First-principles data

monoclinic MgHgS2 (Cm) / r²SCAN / highest longitudinal piezoelectric constant e 0.50 C m⁻² / piezoelectric coefficient d33 maximized over crystal orientation 9.5 pC/N / max. piezo charge constant d (shear mode) 17.0 pC/N / magnitude of the hydrostatic piezoelectric strain constant 0.6 pC/N / largest longitudinal piezoelectric voltage constant 92.3 mV m/N / maximum thickness-mode electromechanical coupling coefficient k_t² 2.7 %
orthorhombic AlOCl (aluminum oxychloride) (Pmmn) / r2SCAN and r2SCAN+rVV10 / static dielectric constant κ 6.4